Computed values

With r2SCAN-D4//ωB97X-D3(BJ), we obtain for the gas-phase reaction HN(CH3)2 + Si(OH)3(Si(OH)3) → SiH(OH)3 + Si(OH)3(N(CH3)2) (second reactant: a molecular model of an oxygen vacancy, which is an Si-Si bond; surface modeled: silica) (remark: not checked against measurements) a singlet TS enthalpy at 298 K with respect to the isolated reactants (step 1 of 2) of 52.9 kJ mol⁻¹.

Calculations on the conversion of adsorbed Ti(NH)F<sub>4</sub> to adsorbed Ti(HF)NF<sub>3</sub> on the N/Ti-terminated TiN(100) surface with harmonic transition-state theory on rev-vdW-DF2 (remark: this method missed its lab check on barriers) yield a log10 k<sub>fwd</sub> (s⁻¹) at 200 °C of -6.6, a log10 k<sub>fwd</sub> (s⁻¹) at 300 °C of -3.2, a log10 k<sub>fwd</sub> (s⁻¹) at 400 °C of -0.7 and a log10 of the reverse rate constant in s⁻¹ at 300 °C of 11.2.

Calculations on the dissociation of [SnF(H<sub>2</sub>O)<sub>3</sub>]⁺ into [SnF(OH)(H<sub>2</sub>O)<sub>2</sub>] and H⁺ in aqueous solution with ωB97M-V/SMD//B3LYP-D4 with 12 explicit outer waters (remark: this method missed its lab check; the method's mean absolute error on like measurements is 1.6 log units) yield a dissociation constant (pKa, 25 °C) of 5.7 and a Δ<sub>r</sub>G° at 25 °C of 32.4 kJ mol⁻¹.

With PBE0-D3(BJ), we obtain for the gas-phase reaction Fe(EtCp)2 → Fe(EtCp) + EtCp a smallest Fe-C interatomic distance to the leaving ligand in the reactant of 2.032 Å, a longest Fe-C(leaving ligand) distance in the reactant geometry of 2.052 Å, a Wiberg-Mayer bond order to the leaving group (total) of 1.64, a Bader fragment charge of the leaving ligand before dissociation of -0.39 e and an electronic dissociation energy to frozen fragments of 490 kJ mol⁻¹.